Computed values

| formula | space group | theory | computed minimum vertical band gap [eV] |
|---|---|---|---|
| HfNiSi | F-43m | GW (G₀W₀@PBE) | 1.870 |